Calculated properties

Ca18ScGa17Se18S27 (No. 156) | vdW-DF-cx | density ρ: 3.61 g/cm³ | energy relative to the most stable decomposition products: 48 meV/atom